Simulation summary

compound  space group  method  result
orthorhombic Rb2CoRh2S4  Fmmm, No. 69  r²SCAN  quadrupole coupling size (S) 7.43 MHz; highest NQR line (S) 3.73 MHz
triclinic RbKMnS3  P-1, No. 2  r2SCAN+rVV10  quadrupole coupling size (K) 1.73 MHz; highest NQR line (K) 0.991 MHz; field gradient Vzz (Mn) -3.14 ×10²¹ V/m²; field gradient's asymmetry (Mn) 0.18; quadrupole coupling size (Mn) 25.1 MHz; highest NQR line (Mn) 7.47 MHz
monoclinic RbLaGeSe4  P21, No. 4  r2SCAN+rVV10  quadrupole coupling size (La) 33.0 MHz; highest NQR line (La) 6.89 MHz; field gradient Vzz (Ge) -2.20 ×10²¹ V/m²; field gradient's asymmetry (Ge) 0.61; quadrupole coupling size (Ge) 10.4 MHz; highest NQR line (Ge) 1.68 MHz
rhombohedral Mo3S3Br  R-3, No. 148  r²SCAN  quadrupole coupling size (S) 6.46 MHz; highest NQR line (S) 3.39 MHz; field gradient Vzz (Br) 12.5 ×10²¹ V/m²; field gradient's asymmetry (Br) 0.00; quadrupole coupling size (Br) 93.1 MHz; highest NQR line (Br) 46.5 MHz
tetragonal Rb2BaPa2S7  I4/mmm, No. 139  r2SCAN+rVV10  quadrupole coupling size (Ba) 1.32 MHz; highest NQR line (Ba) 0.659 MHz; field gradient Vzz (Pa) -9.02 ×10²¹ V/m²; field gradient's asymmetry (Pa) 0.00
NpIBrF  R3m  r2SCAN+rVV10  quadrupole coupling size (Br) 21.0 MHz; highest NQR line (Br) 10.5 MHz; field gradient Vzz (F) -5.94 ×10²¹ V/m²; field gradient's asymmetry (F) 0.00
C15H19NO4S  P21  r2SCAN+rVV10  quadrupole coupling size (S) 46.1 MHz; highest NQR line (S) 24.2 MHz
monoclinic BaLu2F8  C2/m, No. 12  r²SCAN  quadrupole coupling size (Lu) 703 MHz; highest NQR line (Lu) 151 MHz
trigonal SrMgAu2Ge2  P-3m1, No. 164  r²SCAN  quadrupole coupling size (Ge) 39.6 MHz; highest NQR line (Ge) 6.60 MHz
hexagonal La3AuGeS7  P63, No. 173  r²SCAN  quadrupole coupling size (Ge) 11.0 MHz; highest NQR line (Ge) 1.84 MHz
tetragonal CaLaY  I4mm, No. 107  r²SCAN  quadrupole coupling size (La) 11.3 MHz; highest NQR line (La) 2.42 MHz; field gradient Vzz (Y) 2.28 ×10²¹ V/m²; field gradient's asymmetry (Y) 0.17
Sr2PtCuP2  P-6m2  r²SCAN  quadrupole coupling size (Cu) 55.0 MHz; highest NQR line (Cu) 27.5 MHz
orthorhombic SrCaAu2In4  Amm2, No. 38  r²SCAN  quadrupole coupling size (Ca) 1.84 MHz; highest NQR line (Ca) 0.371 MHz
C10H11ClN2O2S  P-1  r2SCAN+rVV10  quadrupole coupling size (Cl) 68.4 MHz; highest NQR line (Cl) 34.3 MHz
rhombohedral NiGeO3  R-3, No. 148  r2SCAN+U  quadrupole coupling size (Ge) 10.7 MHz; highest NQR line (Ge) 1.78 MHz; field gradient Vzz (O) -7.36 ×10²¹ V/m²; field gradient's asymmetry (O) 0.51; quadrupole coupling size (O) 4.56 MHz; highest NQR line (O) 1.31 MHz
tetragonal In4Ga  P4/nbm, No. 125  r²SCAN  quadrupole coupling size (Ga) 3.61 MHz; highest NQR line (Ga) 1.80 MHz
orthorhombic KGdCoO3  Cmcm, No. 63  r2SCAN+U  quadrupole coupling size (Gd) 677 MHz; highest NQR line (Gd) 371 MHz; field gradient Vzz (Co) 7.18 ×10²¹ V/m²; field gradient's asymmetry (Co) 0.51; quadrupole coupling size (Co) 72.9 MHz; highest NQR line (Co) 15.2 MHz
rhombohedral Cs2Zn3RhF12  R-3m, No. 166  r²SCAN  quadrupole coupling size (Zn) 22.8 MHz; highest NQR line (Zn) 6.81 MHz; field gradient Vzz (Rh) -22.3 ×10²¹ V/m²; field gradient's asymmetry (Rh) 0.29
tetragonal La2ZrPt3Si4  P-4m2, No. 115  r²SCAN  quadrupole coupling size (Zr) 7.73 MHz; highest NQR line (Zr) 2.32 MHz
orthorhombic Ca2Co2Ir3B4  Fmmm, No. 69  r²SCAN  quadrupole coupling size (Co) 30.1 MHz; highest NQR line (Co) 5.87 MHz; field gradient Vzz (B) 0.69 ×10²¹ V/m²; field gradient's asymmetry (B) 0.55; quadrupole coupling size (B) 0.673 MHz; highest NQR line (B) 0.353 MHz
cubic Mn3AlC  Pm-3m, No. 221  r²SCAN  quadrupole coupling size (Al) 1.29 MHz; highest NQR line (Al) 0.388 MHz; field gradient Vzz (C) -0.47 ×10²¹ V/m²; field gradient's asymmetry (C) 0.00
tetragonal MgNi2Zn  P4/mmm, No. 123  r²SCAN  quadrupole coupling size (Ni) 7.62 MHz; highest NQR line (Ni) 4.08 MHz; field gradient Vzz (Zn) -0.54 ×10²¹ V/m²; field gradient's asymmetry (Zn) 0.00; quadrupole coupling size (Zn) 1.59 MHz; highest NQR line (Zn) 0.476 MHz
K2MoF6  P-3m1  r2SCAN+U  quadrupole coupling size (Mo) 10.7 MHz; highest NQR line (Mo) 3.21 MHz; field gradient Vzz (F) 7.36 ×10²¹ V/m²; field gradient's asymmetry (F) 0.34
tetragonal MgRuZn2  P4/mmm, No. 123  r²SCAN  quadrupole coupling size (Ru) 39.1 MHz; highest NQR line (Ru) 11.7 MHz; field gradient Vzz (Zn) 5.96 ×10²¹ V/m²; field gradient's asymmetry (Zn) 0.11; quadrupole coupling size (Zn) 17.6 MHz; highest NQR line (Zn) 5.26 MHz